{"formula": "Nb2VRh", "sg": "P4/mmm", "case": "+1.5% biaxial strain in the (001) plane", "xc": "r2SCAN", "out-of-plane strain normal to (001) [%]": -1.399}
{"formula": "LuCoIrGe2", "sg": "I-4m2", "case": "(001) plane strained biaxially by +1.5%", "xc": "r2SCAN", "out-of-plane strain normal to (001) [%]": -1.187}
{"formula": "baddeleyite TiO2", "case": "(001) plane strained biaxially by +3%", "xc": "PBEsol", "out-of-plane strain normal to (001) [%]": -1.466}
{"formula": "BeS", "sg": "P42/mnm", "case": "+3% biaxial strain in the (001) plane", "xc": "r2SCAN", "out-of-plane strain normal to (001) [%]": -1.386}
{"formula": "Ca2PtAuP2", "sg": "P-6m2", "case": "(001) plane strained biaxially by +4.5%", "xc": "r2SCAN", "out-of-plane strain normal to (001) [%]": -3.104}
{"formula": "La4Pd3O8", "sg": "I4/mmm", "case": "-0.8% biaxial strain in the (001) plane", "xc": "r2SCAN", "out-of-plane strain normal to (001) [%]": 0.472}
{"formula": "HfTaIn4", "sg": "P4/mmm", "case": "(001) plane strained biaxially by +1%", "xc": "r2SCAN", "out-of-plane strain normal to (001) [%]": -0.520}
{"formula": "chalcopyrite ZnSiP2", "case": "(001) plane strained biaxially by +0.5%", "xc": "r2SCAN", "out-of-plane strain normal to (001) [%]": -0.454}
{"formula": "Rb2CdF2I2", "sg": "I4/mmm", "case": "(001) plane strained biaxially by -0.5%", "xc": "r2SCAN", "out-of-plane strain normal to (001) [%]": 0.228}
{"formula": "GaAl4N2P3", "sg": "I-4m2", "case": "(001) plane strained biaxially by +0.8%", "xc": "r2SCAN", "out-of-plane strain normal to (001) [%]": -0.967}
{"formula": "SnGe6Si", "sg": "I-4", "case": "+2% biaxial strain in the (001) plane", "xc": "r2SCAN", "out-of-plane strain normal to (001) [%]": -1.482}
{"formula": "Zn2SnSiN4", "sg": "I-4", "case": "+1% biaxial strain in the (001) plane", "xc": "r2SCAN", "out-of-plane strain normal to (001) [%]": -1.155}
{"formula": "Ag2ZnPbS4", "sg": "I-4", "case": "-1.5% biaxial strain in the (001) plane", "xc": "r2SCAN", "out-of-plane strain normal to (001) [%]": 2.268}
{"formula": "SrRu2GeAs", "sg": "I4mm", "case": "+3% biaxial strain in the (001) plane", "xc": "r2SCAN", "out-of-plane strain normal to (001) [%]": -2.599}
{"formula": "scheelite-type BaWO4", "sg": "I4_1/a", "case": "(001) plane strained biaxially by -2%", "xc": "r2SCAN", "out-of-plane strain normal to (001) [%]": 2.151}
{"formula": "chalcopyrite ZnSnN2", "sg": "I-42d", "case": "-1% biaxial strain in the (001) plane", "xc": "HSE06", "out-of-plane strain normal to (001) [%]": 1.140}
{"formula": "Cs2ZnF5", "sg": "P4/mmm", "case": "(001) plane strained biaxially by +2%", "xc": "r2SCAN", "out-of-plane strain normal to (001) [%]": -1.338}
{"formula": "Ba2Lu2O5", "sg": "P4/mmm", "case": "(001) plane strained biaxially by -1.5%", "xc": "r2SCAN", "out-of-plane strain normal to (001) [%]": 1.460}
{"formula": "Ge13C", "sg": "I-4m2", "case": "(001) plane strained biaxially by +1%", "xc": "r2SCAN", "out-of-plane strain normal to (001) [%]": -0.693}
{"formula": "MgCdS2", "sg": "P-4m2", "case": "(001) plane strained biaxially by -2.4%", "xc": "r2SCAN", "out-of-plane strain normal to (001) [%]": 3.425}
{"formula": "FrRb2TaO4", "sg": "I-42m", "case": "(001) plane strained biaxially by +2%", "xc": "r2SCAN", "out-of-plane strain normal to (001) [%]": -2.219}
{"formula": "MoCr7", "sg": "I4/mmm", "case": "(001) plane strained biaxially by +2%", "xc": "r2SCAN", "out-of-plane strain normal to (001) [%]": -1.081}
{"formula": "Al2BAs3", "sg": "I-4m2", "case": "(001) plane strained biaxially by +1.5%", "xc": "r2SCAN", "out-of-plane strain normal to (001) [%]": -1.095}
{"formula": "Ba2Sr2P2O", "sg": "I4/mmm", "case": "+1% biaxial strain in the (001) plane", "xc": "HSE06", "out-of-plane strain normal to (001) [%]": -0.519}